Formula	Space group	System	measured	Theory	Remark	Result
BiSbS₃	Pmc2₁	-	-	DFT (PBE)	doubtful	mean electron mass 0.38 m_e
Cs₂Ge₂Cl₃Br₃	P4̄m2	-	-	DFT (PBEsol)	-	volume 30.6 Å³/atom
face-centered cubic Ru	-	-	Ru (hcp, P63/mmc): bulk modulus = 320.8 GPa	optB86b-vdW	-	bulk modulus 328 GPa
rhombohedral Al4C3	R-3m	+3% biaxial strain in the (0001) plane	-	vdW-DF	-	energy relative to the unstrained cell 25.08 meV/atom; mean in-plane stress, positive in tension 10.46 GPa
SnPbSi	Cm	-	-	DFT-LDA	-	volume 29.1 Å³/atom
InGaNAs	R3m	P = 2 GPa	-	DFT (PBE)	-	density of states within about 0.2 eV of the Fermi level 0.103 states/eV per atom
Pr₂Cr₁₇B₃	R3̄m	-	-	DFT (PBE)	4f levels left out	theoretical gap between filled and empty bands at the mesh's k-points, which can be wider than the band gap (0 if under 0.1 eV) 0.00 eV
Sr3P4	Fdd2	-	-	WC	-	hole mass (harmonic mean over directions) 1.145 m_e
SbGa3O6	R3	-	-	SevenNet-l3i5+D3(BJ) (machine-learned potential)	-	energy of formation -1.65 eV/atom
In₄GaP₃As₂	R3m	-	-	GFN1-xTB (tight binding)	-	volume 26.0 Å³/atom
GeSi₇	R3m	(0001)-plane biaxial strain: -4.5%	-	Tersoff (force field)	-	volume 19.1 Å³/atom
cubic AlSb	-	(111)-plane biaxial strain: +1%	-	PET-MAD-S 1.6+D3(BJ) (machine-learned potential)	-	energy relative to the unstrained cell 2.250 meV/atom; mean in-plane stress, positive in tension 1.154 GPa